Calculated properties

* SiOCH, modeled as methylated amorphous SiO2 with 2.8 Si-CH3 and 1.4 OH per nm², reaction O-H* + HfCp2Me2 → O-Hf(C5H5)Me2* + CpH (HfCp2Me2 = bis(cyclopentadienyl)dimethylhafnium), in-plane cell area 1.45 nm²: r2SCAN+rVV10 (remark: this method missed its lab check on barriers; one patch of a glass that a learned potential made; the slab may have a lower form) activation barrier from the adsorbed state 1.16 eV, transition-state energy referenced to the reactants at infinite separation 0.41 eV
* wurtzite Al0.75Sc0.25N carrying Hf on the cation sublattice at 2.08% site occupancy and C on the anion sublattice at 2.08% site occupancy, zero stress, one Al35Sc12HfCN47 special quasirandom structure (SQS): LDA (remark: the same calculation in r2SCAN+rVV10 missed its lab check) ε∞ (E ⊥ c) 5.27, optical dielectric constant along the c-axis 5.62
* amorphous Ga2O3, 12 non-hydroxyl O atoms (those within 4 Å of the defect) at interstitial H (charge +1; as a hydroxyl; nearest metals Ga at 2.4 Å, Ga at 2.5 Å, Ga at 2.8 Å, Ga at 3.3 Å and Ga at 3.3 Å): r2SCAN (remark: not checked against measurements; a learned potential made the glass; includes a lasting rearrangement of the glass; without the cell's charged background, about 0.2 eV higher per unit of positive charge) average defect-induced change in the initial-state O 1s binding energy of the same atoms 0.08 eV
* the gas-phase dissociative ionization e⁻ + HfCl4(NMe3) → HfCl3(NMe3) + Cl⁺ + 2 e⁻: B2GP-PLYP-D3(BJ)//ωB97X-D3(BJ) (remark: not checked against measurements) thermochemical threshold at 0 K 18.08 eV
* amorphous In-Ga oxide (In:Ga = 2:1), O atom (bonded to 4 In; 3.44 Å from the defect) at an O vacancy holding one H (charge +1; as H on metal; the missing O was bonded to 2 In and 1 Ga; nearest metals In at 2.0 Å, In at 2.1 Å, Ga at 2.8 Å, In at 3.1 Å and Ga at 3.2 Å): r2SCAN (remark: such values missed their lab check; a learned potential made the glass; includes a lasting rearrangement of the glass) C_Q(¹⁷O) 2.74 MHz, quadrupole asymmetry parameter η 0.35
* C54 TiSi2(001) with one adsorbed N atom per cell, 157 Å² surface cell, with a the shortest axis and c the longest: r2SCAN + Boltzmann transport (remark: this method missed its lab check on pure metals; the bare face reconstructs in this cell) complement of the specularity parameter, 1 - p (0 for specular scattering) 0.401, dρ/d(1/t) per surface in the thick-film limit, averaged over transport directions 6.58 μΩ cm nm, Δρ·d per surface, thick-film limit, I ∥ [100] 6.33 μΩ cm nm, Δρ·d per surface, thick-film limit, I ∥ [010] 6.84 μΩ cm nm, diffuse scattering cross section per defect 21.6 Å², defect-induced increase in the resistivity-thickness product, scaled to a defect density of 1 nm⁻² 3.56 μΩ cm nm
* amorphous HfO2 film surface with an areal OH density of 6.7/nm², BCl3 adsorbed, supercell area 1.19 nm², p_gas = 10 Pa: transition-state theory on r2SCAN+rVV10 (remark: not checked against measurements; includes a surface proton's move; one patch of a glass that a learned potential made) lg θeq for molecular adsorption at 250 °C, with no reactions considered 0.0
* Zr2Si (dizirconium silicide) in I4/mcm, No. 140, point defect V_Si: LAK + defect scattering theory (remark: not checked against measurements) average residual resistivity per at.% over crystal directions, dilute limit 17.6 μΩ cm per at.%
* rutile TiO2 supercell (16 formula units) containing 1 oxygen vacancy and 2 Al substituting for Ti, (110) film commensurately strained to a IrO2 substrate, minimum-energy configuration among those examined, Cm symmetry, ideal rutile axes ordered a ≤ b: LDA (remark: the same calculation in r2SCAN+rVV10 missed its lab check; the rutile cell can't hold a distortion that may lower it; for one orientation of the dopants; the cell is polar, so this may be a frozen ferroelectric's response; r2SCAN+rVV10 missed a lab check of how strain shifts anatase's soft mode; undoped rutile TiO2 comes out much too soft) soft-mode frequency (E ∥ a) 56 1/cm, b-axis soft-mode frequency 56 1/cm, soft-mode wavenumber along c 85 1/cm, soft-mode fraction of the ionic dielectric constant along a 0.18, Δε_soft/ε_ion along b 0.18, soft-mode fraction of the ionic dielectric constant along c 0.10
* the gas-phase ion-pair formation e⁻ + PbOCl → PbO⁺ + Cl⁻ + e⁻: CCSD(T)//ωB97X-D3(BJ) (remark: not checked against measurements) thermochemical threshold at 0 K 7.47 eV
* amorphous In-Ga-Zn oxide (In:Ga:Zn = 2:1:2), O atom (of a hydroxyl; neighbours Zn at 1.97 Å (which has 5 O), In at 2.25 Å (6 O); H at 0.983 Å; 0.98 Å from the defect) at interstitial H (charge +1; as a hydroxyl; nearest metals Ga at 2.3 Å, Zn at 2.5 Å, In at 2.5 Å, Ga at 2.6 Å and Zn at 2.9 Å), 1 eV broadening, energy scale calibrated to ZnO's measured peak: r2SCAN with a full core hole (remark: not checked against measurements; a learned potential made the glass) absorption cross-section at the only O K-edge peak 1.31 Mb
* cubic gallium(III) arsenide, point defect Nb_Ga: HSE06 zero-phonon line energy E_ZPL for capture of an electron by the defect with charge +1 1.09 eV, Franck–Condon shift for electron capture at charge +1 0.13 eV, mean phonon energy Eph for capture of an electron by the +1 charge state 26 meV, S (Huang–Rhys, lower bound) for e⁻ capture at q = +1 4.9, classical energy barrier to non-radiative electron capture by the defect in charge state +1 1.80 eV, emission peak energy for radiative electron capture in charge state +1 0.96 eV
* 0.5 ML O(3-fold hollow)/Mo(110)-(2×1), Br atom (bonded to 3 Mo of the surface) of reacted HBr (split into Br (on Mo) and H (on Mo)), areal coverage of 0.89 per square nanometer: PBEsol ΔSCF on r2SCAN+rVV10 geometries (remark: not checked against measurements; other products may be lower) chemical shift of the bromine 3d5/2 binding energy relative to bromine bonded to hydrogen in HBr vapour, corrected by adding the work function of the adsorbate-free surface -2.97 eV
* low-density a-InGaZnO4 (ρ = 5.24 g/cm³), O atom (bonded to 1 In and 3 Zn at 2.05 to 2.07 Å), no defects, quench #1: LAK on r2SCAN geometries (remark: such values missed their lab check; a learned potential made the glass) C_Q(¹⁷O) 2.47 MHz
* BN (boron nitride) in F-43m, No. 216, point defect O_N, charge -1, atom: O with 3 B at 1.53 to 1.54 Å, part of the defect: PBEsol ΔSCF on r2SCAN geometries (remark: such values missed their lab check) O 1s core-level shift with respect to O_N in the +1 charge state -2.12 eV
* Si in Fd-3m, As on Si's site at the extrinsic stacking fault on (111), charge +1, relative to its site in the bulk: PBEsol on rescaled r2SCAN geometries (VASP) (remark: not checked against measurements) E_site at d = 1.2 Å from the fault center (cubic layer) 0.020 eV, site energy at 2.0 Å from the fault center (hexagonal stacking) -0.020 eV